Simulation summary

Formula & System & Theory & Remark & Shortest interfacial O-Ru bond, adsorbate O to substrate Ru [angstrom] & Shortest interfacial Hf-O bond, adsorbate Hf to substrate O [angstrom] & Largest-magnitude change in Hf-O bond length on adsorption (signed) [angstrom] & Largest-magnitude change in C-O bond length on adsorption (signed) [angstrom] & Largest-magnitude change in C-H bond length on adsorption (signed) [angstrom] \\
\hline
Hf(OtBu)4 adsorbed on Ru(0001), with a quarter layer of O in hcp hollows (2×2) & coverage 0.57 per nm², intact & r2SCAN+rVV10 & a bond of the surface opens & 2.23 & 2.17 & 0.286 & 0.056 & 0.020 \\